formula, space group, case, theory, zero-frequency electronic refractive index n(0) within DMFT, observed
Ta2V4O9, P-3c1, "u: 4.0, double counting: following, bands: r2scan, kelvin: 600, wavelength: 633", "r2SCAN+DMFT at 600 K with U = 4 eV and no U on the anions, paramagnetic, at long wavelengths", 2.45, -
Ni5Mn3O12, R-3, "double counting: following, bands: r2scan, kelvin: 600, wavelength: 633", "r2SCAN+DMFT at 600 K with no U on the anions, paramagnetic, at long wavelengths", 3.06, -
Cu2NiTiO4, P2/c, -, "r2SCAN+DMFT at 600 K with no U on the anions, paramagnetic, at long wavelengths", 2.61, -
PrFeO4, P2_1/c, "double counting: following, bands: pbesol, kelvin: 600, wavelength: 633", "PBEsol+DMFT at 600 K with no U on the anions, paramagnetic, at long wavelengths", 3.40, -
α-Cr2O3, -, "double counting: fixed, bands: r2scan, kelvin: 600, wavelength: 633", "r2SCAN+DMFT at 600 K with no U on the anions and a fixed double counting, paramagnetic, at long wavelengths", 2.88, "Cr2O3 (R-3c): refractive index = 2.5 (at 589.3 nm, 293 K)"
ZnCrRhO4, P4122, "double counting: following, bands: r2scan, kelvin: 600, wavelength: 633", "r2SCAN+DMFT at 600 K with no U on the anions, paramagnetic, at long wavelengths", 2.40, -
Pr2Fe2O3S2, I4/mmm, -, "PBEsol+DMFT at 600 K with no U on the anions, paramagnetic, at long wavelengths", 2.52, -
Ni2O3, R-3, "double counting: following, bands: r2scan, kelvin: 600, wavelength: 633", "r2SCAN+DMFT at 600 K with no U on the anions, paramagnetic, at long wavelengths", 4.71, -